Compound  Space group  System  Theory  Remark  Result
Zn5S3Se2  R3m  -2% uniaxial strain along [1-100]  DFT (PBE)  -  mean transverse strain ε_trans 0.574 %
B82 Ni2In  -  -  DFT (PBEsol)  doubtful: it includes the strain energy of another functional's geometry  ΔHf 0.01 eV atom⁻¹